1. Nb (space group Im-3m), substitutional Au on the Nb site at the 1/2⟨111⟩ edge dislocation, b = 1/2⟨111⟩, line direction ⟨112⟩, slip plane (110), defect spacing of 8.0 Å along the line: DFT-PBEsol shortest bond length of Au at the dislocation core 2.64 angstrom, Löwdin charge on Au at the dislocation core 0.66 e, core-centre distance of the minimum-energy site 0.8 angstrom, ΔV/V (Voronoi) of its most favorable site in the clean core -3.1 %